ZnAuF6 (space group P21/c) by DFT (r2SCAN) -> √⟨u²⟩ per Cartesian component for Zn at 0 K 0.044 Å, √⟨u²⟩ per Cartesian component for Au at 0 K 0.031 Å, √⟨u²⟩ per Cartesian component for F at 0 K 0.067 Å
cubic InIrY4 (space group F-43m, cubic) by DFT (r2SCAN) -> √⟨u²⟩ per Cartesian component for Y at 0 K 0.042 Å, √⟨u²⟩ per Cartesian component for Ir at 0 K 0.035 Å, √⟨u²⟩ per Cartesian component for In at 0 K 0.041 Å
hexagonal Al3NZr5 (space group P63/mcm, hexagonal) by DFT (r2SCAN) -> √⟨u²⟩ per Cartesian component for Zr at 0 K 0.038 Å, √⟨u²⟩ per Cartesian component for Al at 0 K 0.055 Å, √⟨u²⟩ per Cartesian component for N at 0 K 0.055 Å
gamma-CuMoO4 (space group P-1, triclinic) by DFT (r2SCAN) -> √⟨u²⟩ per Cartesian component for Cu at 0 K 0.042 Å, √⟨u²⟩ per Cartesian component for Mo at 0 K 0.034 Å, √⟨u²⟩ per Cartesian component for O at 0 K 0.062 Å
orthorhombic In2PbS4 (space group Pnma, orthorhombic) by DFT (r2SCAN) -> √⟨u²⟩ per Cartesian component for Pb at 0 K 0.042 Å, √⟨u²⟩ per Cartesian component for In at 0 K 0.041 Å, √⟨u²⟩ per Cartesian component for S at 0 K 0.053 Å
Ge2SeS (space group Pmc21) by r2SCAN+rVV10 -> √⟨u²⟩ per Cartesian component for Ge at 0 K 0.049 Å, √⟨u²⟩ per Cartesian component for Se at 0 K 0.045 Å, √⟨u²⟩ per Cartesian component for S at 0 K 0.055 Å
tetragonal Ag4BaTe3 (space group P4/mmm, tetragonal) by r2SCAN+rVV10 -> √⟨u²⟩ per Cartesian component for Ag at 0 K 0.057 Å, √⟨u²⟩ per Cartesian component for Ba at 0 K 0.048 Å, √⟨u²⟩ per Cartesian component for Te at 0 K 0.047 Å
monoclinic Co(HSeO3)2·2H2O (space group P21/c, monoclinic) by r2SCAN+U+rVV10 -> √⟨u²⟩ per Cartesian component for Co at 0 K 0.045 Å, √⟨u²⟩ per Cartesian component for H at 0 K 0.135 Å, √⟨u²⟩ per Cartesian component for Se at 0 K 0.043 Å, √⟨u²⟩ per Cartesian component for O at 0 K 0.069 Å
orthorhombic CuS3TlZr (space group Cmcm, orthorhombic) by DFT (r2SCAN) -> √⟨u²⟩ per Cartesian component for Tl at 0 K 0.050 Å, √⟨u²⟩ per Cartesian component for Cu at 0 K 0.051 Å, √⟨u²⟩ per Cartesian component for Zr at 0 K 0.041 Å, √⟨u²⟩ per Cartesian component for S at 0 K 0.051 Å
hexagonal AgGeLa3S7 (space group P63, hexagonal) by DFT (r2SCAN) -> √⟨u²⟩ per Cartesian component for Ag at 0 K 0.044 Å, √⟨u²⟩ per Cartesian component for La at 0 K 0.037 Å, √⟨u²⟩ per Cartesian component for Ge at 0 K 0.040 Å, √⟨u²⟩ per Cartesian component for S at 0 K 0.052 Å
Co5SbO8 (space group C2/c) by r2SCAN+U -> √⟨u²⟩ per Cartesian component for Co at 0 K 0.040 Å, √⟨u²⟩ per Cartesian component for Sb at 0 K 0.029 Å, √⟨u²⟩ per Cartesian component for O at 0 K 0.053 Å
CaIn (space group Pm-3m) by DFT (r2SCAN) -> √⟨u²⟩ per Cartesian component for Ca at 0 K 0.056 Å, √⟨u²⟩ per Cartesian component for In at 0 K 0.049 Å
cubic Pt2Sr (space group Fd-3m, cubic) by DFT (r2SCAN) -> √⟨u²⟩ per Cartesian component for Sr at 0 K 0.041 Å, √⟨u²⟩ per Cartesian component for Pt at 0 K 0.031 Å
green phase BaCuDy2O5 by DFT (r2SCAN) -> √⟨u²⟩ per Cartesian component for Ba at 0 K 0.037 Å, √⟨u²⟩ per Cartesian component for Dy at 0 K 0.029 Å, √⟨u²⟩ per Cartesian component for Cu at 0 K 0.038 Å, √⟨u²⟩ per Cartesian component for O at 0 K 0.057 Å
BaSrTe2 (space group R-3m) by r2SCAN+rVV10 -> √⟨u²⟩ per Cartesian component for Ba at 0 K 0.041 Å, √⟨u²⟩ per Cartesian component for Sr at 0 K 0.046 Å, √⟨u²⟩ per Cartesian component for Te at 0 K 0.042 Å
NASICON-type O12P3RbZr2 by DFT (r2SCAN) -> √⟨u²⟩ per Cartesian component for Rb at 0 K 0.061 Å, √⟨u²⟩ per Cartesian component for Zr at 0 K 0.033 Å, √⟨u²⟩ per Cartesian component for P at 0 K 0.040 Å, √⟨u²⟩ per Cartesian component for O at 0 K 0.063 Å
BaCu2(AsO4)2 (space group P21/c) by DFT (r2SCAN) -> √⟨u²⟩ per Cartesian component for Ba at 0 K 0.041 Å, √⟨u²⟩ per Cartesian component for Cu at 0 K 0.045 Å, √⟨u²⟩ per Cartesian component for As at 0 K 0.036 Å, √⟨u²⟩ per Cartesian component for O at 0 K 0.061 Å
tetragonal AlH8N4Rb (space group P4/n, tetragonal) by r2SCAN+rVV10 -> √⟨u²⟩ per Cartesian component for Rb at 0 K 0.059 Å, √⟨u²⟩ per Cartesian component for Al at 0 K 0.055 Å, √⟨u²⟩ per Cartesian component for N at 0 K 0.077 Å, √⟨u²⟩ per Cartesian component for H at 0 K 0.149 Å
WTeSe (space group C2/m) by r2SCAN+rVV10 -> √⟨u²⟩ per Cartesian component for W at 0 K 0.029 Å, √⟨u²⟩ per Cartesian component for Te at 0 K 0.035 Å, √⟨u²⟩ per Cartesian component for Se at 0 K 0.038 Å
trigonal Cs2F6Tc (space group P-3m1, trigonal) by DFT (r2SCAN) -> √⟨u²⟩ per Cartesian component for Cs at 0 K 0.047 Å, √⟨u²⟩ per Cartesian component for Tc at 0 K 0.040 Å, √⟨u²⟩ per Cartesian component for F at 0 K 0.072 Å
tetragonal Ag2AlGaSe4 (space group I-4, tetragonal) by r2SCAN+rVV10 -> √⟨u²⟩ per Cartesian component for Ag at 0 K 0.056 Å, √⟨u²⟩ per Cartesian component for Ga at 0 K 0.046 Å, √⟨u²⟩ per Cartesian component for Al at 0 K 0.053 Å, √⟨u²⟩ per Cartesian component for Se at 0 K 0.046 Å
cryolite-type F6Na3Ni by r2SCAN+U -> √⟨u²⟩ per Cartesian component for Na at 0 K 0.068 Å, √⟨u²⟩ per Cartesian component for Ni at 0 K 0.041 Å, √⟨u²⟩ per Cartesian component for F at 0 K 0.067 Å
α-Si3Ta5 by DFT (r2SCAN) -> √⟨u²⟩ per Cartesian component for Ta at 0 K 0.027 Å, √⟨u²⟩ per Cartesian component for Si at 0 K 0.042 Å
Na2PdSe2 (space group Cmc21) by DFT (r2SCAN) -> √⟨u²⟩ per Cartesian component for Na at 0 K 0.076 Å, √⟨u²⟩ per Cartesian component for Pd at 0 K 0.039 Å, √⟨u²⟩ per Cartesian component for Se at 0 K 0.045 Å
4H-NbSe2 by r2SCAN+rVV10 -> √⟨u²⟩ per Cartesian component for Nb at 0 K 0.037 Å, √⟨u²⟩ per Cartesian component for Se at 0 K 0.039 Å
NdB4 (space group P4/mbm) by DFT (r2SCAN) -> √⟨u²⟩ per Cartesian component for Nd at 0 K 0.030 Å, √⟨u²⟩ per Cartesian component for B at 0 K 0.053 Å
orthorhombic LaS2 (space group Pnma, orthorhombic) by DFT (r2SCAN) -> √⟨u²⟩ per Cartesian component for La at 0 K 0.036 Å, √⟨u²⟩ per Cartesian component for S at 0 K 0.052 Å
orthorhombic As4Sr5 (space group Cmce, orthorhombic) by r2SCAN+rVV10 -> √⟨u²⟩ per Cartesian component for Sr at 0 K 0.045 Å, √⟨u²⟩ per Cartesian component for As at 0 K 0.045 Å
NiGe2 (space group Cmce) by DFT (r2SCAN) -> √⟨u²⟩ per Cartesian component for Ni at 0 K 0.044 Å, √⟨u²⟩ per Cartesian component for Ge at 0 K 0.042 Å
tetragonal As2BaCr2 (space group I4/mmm, tetragonal) by DFT (r2SCAN) -> √⟨u²⟩ per Cartesian component for Ba at 0 K 0.041 Å, √⟨u²⟩ per Cartesian component for Cr at 0 K 0.047 Å, √⟨u²⟩ per Cartesian component for As at 0 K 0.044 Å
Ru2Si3 (space group Pbcn) by DFT (r2SCAN) -> √⟨u²⟩ per Cartesian component for Ru at 0 K 0.029 Å, √⟨u²⟩ per Cartesian component for Si at 0 K 0.049 Å
rhombohedral CrKSe2 (space group R-3m, rhombohedral) by DFT (r2SCAN) -> √⟨u²⟩ per Cartesian component for K at 0 K 0.061 Å, √⟨u²⟩ per Cartesian component for Cr at 0 K 0.043 Å, √⟨u²⟩ per Cartesian component for Se at 0 K 0.041 Å